{"compound": "the gas-phase oxidative addition Ir(EtCp) + CH4 → IrH(EtCp)(CH3)", "method": "PBE0-D3(BJ)//ωB97X-D3(BJ)", "remark": "the same calculation in ωB97M-V missed its lab check on activation energies; strong spin-orbit coupling is left out", "transition-state enthalpy at 298 K (relative to the separated reactants, singlet path, step 2 of 2) [kJ/mol]": -57.2}
{"compound": "NH adsorbed on Mo(110) precovered with 12.5 NH per nm²", "system": "1.12 nm² cell", "method": "rev-vdW-DF2", "remark": "this method missed its lab check on clean surfaces; the layer rearranges into a higher form than its reference, and a lower one may exist", "formation energy (against NH3(g) and H2(g)) [eV]": -0.57, "change in adsorption energy from the clean surface (positive if weaker) [eV]": 0.88}
{"compound": "Q³ α-cristobalite SiO2(101) surface (4.9 SiOH nm⁻²)", "system": "band of the O-H stretch of hydrogen-bonded OH bonded to Si (one mode per cell) at the reacting site after the step Hf-O-H* + ZrCl4 → Hf-O-ZrCl3* + HCl (earlier: HfCl4 binds at O-H and loses Cl as HCl, then H2O replaces the grafted group's Cl with OH, releasing HCl (three times)), lateral cell size 1.6 nm²", "method": "r²SCAN+rVV10", "remark": "such values missed their lab check in r2SCAN+rVV10; the product may have lower forms", "harmonic wavenumber [cm-1]": 3539, "harmonic wavenumber with D in place of H [cm-1]": 2581}
{"compound": "amorphous phase of In-Ga-Zn-O with 1:1:4 cation stoichiometry", "system": "Zn atom (bonded to 4 O; 3.87 Å from the defect) (the lower in coupling of 2 such) at an O vacancy holding two H (charge 0; as two H on metals; the missing O was bonded to 1 Ga and 2 Zn; nearest metals Zn at 1.8 Å, Zn at 1.9 Å, Ga at 2.4 Å, Zn at 3.3 Å and Ga at 3.3 Å)", "method": "LAK on r²SCAN geometries", "remark": "such values missed their lab check; a learned potential made the glass; the sign means little, as η is near 1", "quadrupole coupling C_Q of ⁶⁷Zn [MHz]": -21.9}
{"compound": "antipolar orthorhombic (Pbca) HfO2 with Al on 12.5% of the cation sites and F on 6.25% of the anion sites", "system": "stress-free, one quasi-random Hf28Al4O60F4 cell", "method": "HSE06 on r²SCAN+rVV10 geometries", "remark": "not checked against measurements; a more distorted form of the stress-free polar phase is lower", "highest filled level relative to the polar Pca21 phase's (aligned at the anions) [eV]": 0.04, "lowest empty level relative to the polar Pca21 phase's (aligned at the anions) [eV]": -0.20}
{"compound": "Rh(110) with one Rh atom 1.2 Å below the surface replaced by P", "system": "phosphorus relaxes away from the ideal site", "method": "r²SCAN+rVV10 on rescaled rev-vdW-DF2 geometries", "remark": "the same calculation in rev-vdW-DF2 missed its lab check on pure metals", "substitution energy (P taken from gaseous PH3 minus 3/2 H2, Rh returned to solid Rh) [eV]": -1.97, "segregation energy (from the like site 5.2 Å deep, negative if this site is favored) [eV]": -1.49}
{"compound": "monoclinic gallium sesquioxide", "system": "barium on the gallium site (Ba_Ga), 4i lattice site bonded to 4 O, mean bond length 1.85 Å, best-case growth environment, elemental-referenced chemical potentials of -5.81 eV (Ba) and -3.57 eV (Ga)", "method": "r²SCAN with HSE06 band edges", "remark": "not converged with the cell's size; not checked against measurements", "formation energy with Fermi level at valence band top (charge +2) [eV]": 2.73, "formation energy with Fermi level at valence band top (charge +1) [eV]": 4.86, "formation energy with Fermi level at valence band top (charge -1) [eV]": 7.57, "formation energy with Fermi level in mid gap [eV]": 5.48}
{"compound": "Si0.5Ge0.5(100)-(2×1) with the dangling bond of every dimer atom saturated by one H", "system": "Hf atom (in C9H24HfN3; bonded to 3 N, and to Si of the surface) of the adsorbed product of the step Si-H* + Hf(NEtMe)4 → Si-Hf(NEtMe)3* + HNEtMe, surface concentration Γ = 0.82 nm⁻²", "method": "PBEsol ΔSCF on r²SCAN+rVV10 geometries", "remark": "its lab check passed, but had no case like this; one random arrangement of the alloy; its calibration, in a metal, may not carry over; the product may have lower forms; less sure for a transition metal in a compound", "core-level Hf 4f7/2 binding energy (from the vacuum level of the adsorbate-free surface, calibrated to one measured line) [eV]": 19.75}